According to GGA-PBEsol, trigonal Pt₄Cu₂Al₉ in No. 156 has a density of states within about 0.4 eV of the Fermi level of 0.202 states/eV per atom.